| Compound | Symmetry | Case | Method | Minimum interatomic distance r_min for Y-Y pairs [Å] | Closest Y···Al contact [Å] | Minimum interatomic distance r_min for Al-Al pairs [Å] |
|---|---|---|---|---|---|---|
| Al2Y | Fd-3m | randomly placed Y vacancies, 5.9 per 100 lattice sites, or 18% of the Y sites | DFT-PBEsol | 3.32 | 3.07 | 2.66 |